Computed values

r²SCAN predicts that Co2LaGeB (space group I4mm, #107) has an ε″ (interband, 3 eV) of 14 and an ε″ (interband, 5 eV) of 7.3. r²SCAN predicts that Al2Sc2Y (space group P4/mbm, #127) has an ε″ (interband, 3 eV) of 9.0 and an ε″ (interband, 5 eV) of 7.4. r²SCAN gives Sc8Si3AsTe4 (space group R-3m, #166) an ε″ (interband, 0.5 eV) of 0.71, an ε″ (interband, 0.75 eV) of 3.3, an ε″ (interband, 1 eV) of 9.7, an ε″ (interband, 1.25 eV) of 14, an ε″ (interband, 1.5 eV) of 17 and an ε″ (interband, 2 eV) of 14. r2SCAN+rVV10 gives La6SiSe3S2 (space group C2/m, #12) an ε″ (interband, 3 eV) of 4.5 and an ε″ (interband, 5 eV) of 7.0. r²SCAN predicts that Pd6DyNaO8 (space group Pm-3, #200) has an ε″ (interband, 3 eV) of 9.8 and an ε″ (interband, 5 eV) of 3.1. r²SCAN gives Mg7Li5 (space group C2/m, #12) an ε″ (interband, 0.5 eV) of 54, an ε″ (interband, 0.75 eV) of 15, an ε″ (interband, 1 eV) of 6.9, an ε″ (interband, 1.25 eV) of 7.4, an ε″ (interband, 1.5 eV) of 24 and an ε″ (interband, 2 eV) of 21. r²SCAN predicts that TaAs (space group I41md) has an ε″ (interband, 3 eV) of 15 and an ε″ (interband, 5 eV) of 14. r²SCAN gives RhZn2Ga (space group P63/mmc) an ε″ (interband, 3 eV) of 11 and an ε″ (interband, 5 eV) of 7.2. r²SCAN gives RuMn2V (space group F-43m, #216) an ε″ (interband, 0.5 eV) of 64, an ε″ (interband, 0.75 eV) of 45, an ε″ (interband, 1 eV) of 38, an ε″ (interband, 1.25 eV) of 25, an ε″ (interband, 1.5 eV) of 24 and an ε″ (interband, 2 eV) of 28. r²SCAN predicts that Sc2TeS (space group P63/mmc) has an ε″ (interband, 3 eV) of 5.2 and an ε″ (interband, 5 eV) of 5.9. r²SCAN predicts that Rh4YB (space group P6/mmm, #191) has an ε″ (interband, 0.5 eV) of 79, an ε″ (interband, 0.75 eV) of 56, an ε″ (interband, 1 eV) of 37, an ε″ (interband, 1.25 eV) of 29, an ε″ (interband, 1.5 eV) of 33 and an ε″ (interband, 2 eV) of 23. r²SCAN gives AlMo4GeC2 (space group P-6m2, #187) an ε″ (interband, 0.5 eV) of 61, an ε″ (interband, 0.75 eV) of 40, an ε″ (interband, 1 eV) of 26, an ε″ (interband, 1.25 eV) of 25, an ε″ (interband, 1.5 eV) of 42 and an ε″ (interband, 2 eV) of 17. r²SCAN gives In4YCaO8 (space group R3m, #160) an ε″ (interband, 3 eV) of 0.34 and an ε″ (interband, 5 eV) of 0.88. r2SCAN+rVV10 gives TaNiS5 (space group Cmcm) an ε″ (interband, 0.5 eV) of 25, an ε″ (interband, 0.75 eV) of 25, an ε″ (interband, 1 eV) of 22, an ε″ (interband, 1.25 eV) of 13, an ε″ (interband, 1.5 eV) of 13 and an ε″ (interband, 2 eV) of 13. r²SCAN gives TaNi2Cu (space group I4/mmm) an ε″ (interband, 3 eV) of 22 and an ε″ (interband, 5 eV) of 11. r²SCAN gives Pt2CoHf6 (space group Amm2, #38) an ε″ (interband, 3 eV) of 14 and an ε″ (interband, 5 eV) of 10. r²SCAN predicts that Zr6RhIn2 (space group P-62m) has an ε″ (interband, 0.5 eV) of 67, an ε″ (interband, 0.75 eV) of 38, an ε″ (interband, 1 eV) of 28, an ε″ (interband, 1.25 eV) of 24, an ε″ (interband, 1.5 eV) of 22 and an ε″ (interband, 2 eV) of 20. r²SCAN predicts that Ni2Ca3P3 (space group Cmcm, #63) has an ε″ (interband, 3 eV) of 7.2 and an ε″ (interband, 5 eV) of 6.1. r²SCAN predicts that MgY6S8 (space group Fm-3m, #225) has an ε″ (interband, 3 eV) of 0.34 and an ε″ (interband, 5 eV) of 6.5. r²SCAN predicts that Hf2Si (space group P63/mmc) has an ε″ (interband, 0.5 eV) of 81, an ε″ (interband, 0.75 eV) of 65, an ε″ (interband, 1 eV) of 50, an ε″ (interband, 1.25 eV) of 37, an ε″ (interband, 1.5 eV) of 29 and an ε″ (interband, 2 eV) of 20. r²SCAN gives Pd9Ca2Sr (space group R-3m, #166) an ε″ (interband, 0.5 eV) of 60, an ε″ (interband, 0.75 eV) of 42, an ε″ (interband, 1 eV) of 46, an ε″ (interband, 1.25 eV) of 35, an ε″ (interband, 1.5 eV) of 23 and an ε″ (interband, 2 eV) of 19. r²SCAN gives Zn3NiNb2 (space group P63/mmc, #194) an ε″ (interband, 0.5 eV) of 87, an ε″ (interband, 0.75 eV) of 61, an ε″ (interband, 1 eV) of 52, an ε″ (interband, 1.25 eV) of 37, an ε″ (interband, 1.5 eV) of 29 and an ε″ (interband, 2 eV) of 22. r²SCAN predicts that GaZnPd2Sc4 (space group R-3m, #166) has an ε″ (interband, 0.5 eV) of 37, an ε″ (interband, 0.75 eV) of 12, an ε″ (interband, 1 eV) of 7.3, an ε″ (interband, 1.25 eV) of 7.5, an ε″ (interband, 1.5 eV) of 7.7 and an ε″ (interband, 2 eV) of 7.8. r²SCAN gives In3Pt2NiSc3 (space group P-62m, #189) an ε″ (interband, 3 eV) of 13 and an ε″ (interband, 5 eV) of 8.4.